DFT results

Au₃VTe₄ (space group P-43m, cubic), fixed Ag₃VTe₄ cell by hybrid DFT (HSE06) (remark: without LO-TO splitting) => highest optical phonon frequency at Γ 256 1/cm
Ba4Pb2BiAsSb2 (space group Pm) by PET-MAD-S 1.6 (machine-learned potential) (remark: without LO-TO splitting) => highest optical phonon frequency at Γ 170 1/cm